Q: What does r2SCAN+rVV10 give for monoclinic Ag₂Al₂Te₃Se (space group C2)?
A: The mean on site force constant (Ag) is 50 N/m, the mean on site force constant (Al) is 143 N/m, the mean on site force constant (Te) is 124 N/m and the mean on site force constant (Se) is 127 N/m.

Task: estimate the r2SCAN result for trigonal Cs₂SnAs₂O₆ (space group P-3m1).
Answer: mean on site force constant (Cs) 47 N/m, mean on site force constant (Sn) 349 N/m, mean on site force constant (As) 432 N/m and mean on site force constant (O) 199 N/m

Task: estimate the r2SCAN+U result for CrReO4 (space group C2/m).
Answer: mean on site force constant (Cr) 362 N/m, mean on site force constant (Re) 591 N/m and mean on site force constant (O) 262 N/m

Task: estimate the r2SCAN+U result for Ca2NbMoO6 (space group P21/c).
Answer: mean on site force constant (Ca) 116 N/m, mean on site force constant (Nb) 461 N/m, mean on site force constant (Mo) 376 N/m and mean on site force constant (O) 191 N/m

Task: estimate the r2SCAN result for monoclinic InRuO₄ (space group P2/c).
Answer: mean on site force constant (In) 236 N/m, mean on site force constant (Ru) 558 N/m and mean on site force constant (O) 215 N/m

Task: estimate the r2SCAN result for hexagonal yttrium heptatantalate (space group P-6c2).
Answer: mean on site force constant (Y) 139 N/m, mean on site force constant (Ta) 495 N/m and mean on site force constant (O) 248 N/m

Task: estimate the r2SCAN result for Sr4N2Se (space group Cmcm).
Answer: mean on site force constant (Sr) 93 N/m, mean on site force constant (N) 76 N/m and mean on site force constant (Se) 76 N/m

Task: estimate the r2SCAN result for trigonal KGaPH (space group P3m1).
Answer: mean on site force constant (K) 37 N/m, mean on site force constant (Ga) 174 N/m, mean on site force constant (P) 153 N/m and mean on site force constant (H) 74 N/m